Simulation summary

Within HISS, ZnIn2Se4 [P-42m] (+1% biaxial strain in the (001) plane) is found to have a calculated band gap Eg of 2.2 eV. In experiments on unstrained ZnIn2Se4 (phase not stated), the band gap is 1.82 eV (single crystal, photoelectric measurements).
Within HSE06 hybrid DFT, NaLi2P [Fm-3m] is found to have a calculated band gap Eg of 2.1 eV.
GaNi₂Ti₃ [P4/mmm, #123] (in the Sc₃Ni₂Ga lattice) was studied in AM05+SOC, where its calculated band gap Eg equals 0.0 eV.
Within DFT (PBEsol), ilmenite-type ZnSiO₃ (-0.75% uniaxial strain parallel to [11̄00]) is found to have a calculated band gap Eg of 3.9 eV.